r2SCAN gives the (11-20) face of CuNiBa2 (#160) (6.4 Å slab) a DOS near E_F (about ±0.2 eV) of 0.575 states/eV per atom.
r2SCAN gives Ni4Fe3 (#71) a DOS near E_F (about ±0.2 eV) of 0.725 states/eV per atom, a degree of spin polarisation around E_F of -61.28 % and a highest spin magnetic moment among all atomic sites of 3.018 μ_B.
HSE06 gives a thin film exposing the (010) face of Ag3PtMg2O6 (approximately 14 Å in thickness, {11-20}-oriented in the parent hexagonal frame, barium in place of the outermost magnesium) a DOS near E_F (about ±0.2 eV) of 0.375 states/eV per atom.
PBEsol gives the (101) surface of Ba3Cu2O6 (I4/mmm) (7.7 Å film) a DOS near E_F (about ±0.2 eV) of 0.843 states/eV per atom.